When trigonal Mo2PtC (space group P-3m1) is calculated with r2SCAN, the formation energy is -0.1 eV/atom. We ran r2SCAN on GdY2Mg3Pd2Ag (space group Amm2) and found that its formation energy is -0.5 eV/atom. We ran r2SCAN+rVV10 on monoclinic Hg3Se2Br2 (space group C2/m) and found that its formation energy is -0.4 eV/atom. We ran r2SCAN on YNbO2(SeO3)2 (space group Cmce) and found that its formation energy is -2.1 eV/atom. We ran r2SCAN+rVV10 on trigonal HgSb2I6 (space group P-31m) and found that its formation energy is -0.2 eV/atom. When rhombohedral Sc4Ir2Si (space group R-3m) is calculated with r2SCAN, the formation energy is -0.9 eV/atom. When tetragonal Mg4Ir (space group I4/m) is calculated with r2SCAN, the formation energy is -0.2 eV/atom. When tetragonal FeCo3Ir4 (space group I4/mmm) is calculated with r2SCAN, the formation energy is 0.0 eV/atom. When rhombohedral Er2Rh3Si (space group R-3m) is calculated with r2SCAN, the formation energy is -1.1 eV/atom. When tetragonal VCu2 (space group I4/mmm) is calculated with r2SCAN, the formation energy is 0.1 eV/atom. We ran r2SCAN+U+rVV10 on monoclinic CsTl2TiBr6 (space group C2/m) and found that its formation energy is -1.3 eV/atom. We ran r2SCAN on orthorhombic TlPb2NpO8 (space group Cmmm) and found that its formation energy is -1.6 eV/atom.